DFT results

* ZrTiRh (#38): r2SCAN shear modulus 49 GPa, Young's modulus 133 GPa
* ScGa3Al2 (#164): r2SCAN shear modulus 46 GPa, Young's modulus 116 GPa
* LuZrN2 (#129): r2SCAN shear modulus 161 GPa, Young's modulus 389 GPa
* Ti6C5Sb (#194): r2SCAN shear modulus 142 GPa, Young's modulus 347 GPa
* PdH (F-43m): r2SCAN shear modulus 26 GPa, Young's modulus 75 GPa
* Au2SiS3 (#21): r²SCAN+rVV10 shear modulus 12 GPa, Young's modulus 31 GPa
* LiTi3O4 (#38): r2SCAN shear modulus 99 GPa, Young's modulus 253 GPa
* CaCdTeO5 (#5): r2SCAN shear modulus 52 GPa, Young's modulus 138 GPa